First-principles data

cinnabar-type HgSe in P3_221, No. 154, (11-20)-plane biaxial strain: -1.5% / r2SCAN+D3(BJ) / softest optical mode frequency at q = 0 (negative if unstable): 31.21 cm⁻¹